First-principles data

Within DFT-r2SCAN, the (010) surface of V₂MgSe₄ (C2/m, no. 12) (6.8 Å slab) (remark: doubtful: it includes the strain energy of another functional's geometry) is found to have a surface formation energy of 0.47 J/m². Within DFT-r2SCAN, a neutral Ga vacancy (site 2 of 3) in ZrCu6Ga6 (C2/m) (26-atom cell, from the pure elements) is found to have a ΔE_f of 1.42 eV.